- MgCdZn2S4 (P3m1), +1.5% uniaxial strain along [11-20]: GGA-PBE average Poisson strain -0.529 %